Q: What does DFT-LDA give for substitutional Ta on the Sb site (site 1 of 3) in SbTe [P-3m1] (1 out of 18) (remark: doubtful: the moment doesn't fit the electron count, so bands are partly filled on this k-mesh)?
A: The net magnetic moment of the simulation cell (spin only) is 1.858 Bohr magnetons and the maximum site-projected spin moment is 0.830 Bohr magnetons.

Task: estimate the LAK result for substitutional Re on the vanadium site in alpha-O8V2Zn3 (1 out of 4).
Answer: net magnetic moment of the simulation cell (spin only) 1.999 Bohr magnetons and maximum site-projected spin moment 1.551 Bohr magnetons